Computed values

According to r2SCAN meta-GGA, tetragonal In5CuCa in P4/mmm, tetragonal has a hyperbolic spectral bandwidth Δ(ħω) of 0.00 eV and a mean ε2 over 800–2500 nm (interband only, no Drude term) of 45.

At the r2SCAN meta-GGA level, monoclinic Mn9Mo2Sc in C2, monoclinic shows an average volume per atom of 14.7 Å^3/atom.

According to r2SCAN meta-GGA, TaVMoIr in F-43m has an average volume per atom of 15.2 Å^3/atom.

According to r2SCAN meta-GGA, perovskite-type Rh3TbB has an orbital-resolved DOS at EF for Tb 5d (eV⁻¹ per Tb atom) of 0.063, an orbital-resolved DOS at EF for Rh 4d (eV⁻¹ per Rh atom) of 0.94 and an orbital-resolved DOS at EF for B 2p (eV⁻¹ per B atom) of 0.024.

According to r2SCAN meta-GGA, monoclinic MoErO4Cl in C2/m, monoclinic has an elastic modulus c46 of 6.0 GPa.

At the r2SCAN meta-GGA level, hexagonal Rh3Ho5 in P6_3/mcm, hexagonal shows a hyperbolic spectral bandwidth Δ(ħω) of 0.00 eV and a mean ε2 over 800–2500 nm (interband only, no Drude term) of 42.

According to r2SCAN meta-GGA, hexagonal Zr4BiN2S in P-6m2, hexagonal has a spectral reflectance R(λ) at 450 nm of 52 %, a spectral reflectance R(λ) at 550 nm of 57 %, a spectral reflectance R(λ) at 633 nm of 60 % and a spectral reflectance R(λ) at 650 nm of 60 %.

At the r2SCAN+rVV10 level, Rb2TcI4Br2 in C2/m shows a rigidity modulus of 6.9 GPa, a modulus of elasticity of 18.1 GPa, a Poisson ratio of 0.30, a crystallographic density Dx of 4.70 g/cm³, a hydrostatic bulk modulus of 15.2 GPa and an A^U of 0.68.

According to r2SCAN meta-GGA, tetragonal RuBaSi in P4/nmm, tetragonal has a rigidity modulus of 17.2 GPa, a modulus of elasticity of 42.0 GPa, a Poisson ratio of 0.22, a crystallographic density Dx of 4.95 g/cm³, a hydrostatic bulk modulus of 15.6 GPa and an A^U of 12.

According to r2SCAN meta-GGA, monoclinic TaMgF6 in C2/m, monoclinic has an energy separation between the spin-up and spin-down valence band maxima of 6.06 eV and a width of the fully spin-polarized energy window above the CBM of 0.37 eV.

At the r2SCAN meta-GGA level, trigonal AuCeSiH in P-3m1, trigonal shows a ρλ along the worst axis of 41.4 ×10⁻¹⁶ Ω m².

According to r2SCAN meta-GGA, tetragonal Pu3O4Te in P4/mmm, tetragonal has a ΔHf of -3.19 eV per atom.